Computed values

restructured clean m-HfO2(001) after substituting 2 Cl for each of 5.7 O atoms per nm², reaction O(surface) + Cl2(g) → 2 Cl(surface) + 1/2 O2(g), 1.05 nm² slab cell by r2SCAN+rVV10 (remark: not checked against measurements; a rebuilt layer, which a real surface needn't reach) → average reaction energy from zero to this coverage -0.83 eV
AlN(10-10) surface carrying 6.5 adsorbed hydrogen atoms per nm², with no adsorbates beforehand, reaction 1/2 H2(g) → H(surface), 0.93 nm² slab cell by r2SCAN+rVV10 (remark: not checked against measurements) → average reaction energy from zero to this coverage -0.88 eV, avg. reaction energy, initial coverage 4.3 nm⁻², final coverage as stated -0.75 eV